At the HSE06 hybrid DFT level, Sc2AlN3 (C2/c) shows a ⟨d_NN⟩ (Al site, 6-fold coordination) of 2.135 Å.
According to MACE-MPA-0 (machine-learned potential), BaSr₂Cu₆Ga₃ (C2/m, no. 12) has a Hill-averaged shear modulus G_H of 23.34 GPa, an E_VRH of 59.95 GPa, a highest phonon frequency at q = 0 for the cell used in the calculation of 203.7 cm-1, an enthalpy of mixing ΔH_mix from the R3̄m end members BaCu₂Ga and SrCu₂Ga of 2.898 meV/atom, a Poisson's ratio ν_H in the Hill approximation of 0.284 and a longitudinal wave speed c_L in a polycrystal of 3.709 km s⁻¹.
According to r2SCAN meta-GGA, Pb2Se3S (Fmm2) has a ΔE_f of -0.41 eV/atom.
According to HSE06 hybrid DFT, MgAg₂Al₂ (C2/m, no. 12) (+3.6% (001) biaxial strain, out-of-plane dimension fixed) has a DOS within ~0.2 eV of E_F of 0.201 states/eV per atom and a mean in-plane stress σ_∥ (positive = tensile) of 6.083 GPa.
At the r2SCAN meta-GGA level, Ta₂HfSi₂C₅ (P3m1, no. 156) shows a V/N of 12.9 Å³/atom.
At the GGA-PBEsol level, Cd₂Zn₃Te₅ (I4̄m2, no. 119) shows a lowest zone-center optical phonon frequency (negative if imaginary) of 31.99 cm-1.
At the r2SCAN meta-GGA level, ZnTiIrGa (F4̄3m, no. 216) shows a m_h* (harmonic average over directions) of 0.485 m_0.
At the rVV10 level, YHCl₂ (P6₃/mmc, no. 194) (lattice parameters set to LaHCl₂ values) shows a lowest zone-center optical phonon frequency (negative if imaginary) of 20.94 cm-1.
According to vdW-DF, Mg₂Sb₂SeS₃I₂ (Cm, no. 8) has a ΔE_f of -0.96 eV/atom.
According to SCAN+rVV10, Ti2SnAsTe2 (P-4m2) has a ΔE_f of -0.56 eV/atom.
According to SevenNet-l3i5+D3(BJ) (machine-learned potential), KNa₂LaI₆ (R3, no. 146) has a ΔE_f of -1.67 eV/atom.
At the PET-OMat-S (machine-learned potential) level, LaPt4Al3 (R-3m) (+2.25% biaxial strain in the (11-20) plane) shows an E(ε) − E(0) of 10.08 meV/atom and a mean in-plane stress σ_∥ (positive = tensile) of 3.813 GPa.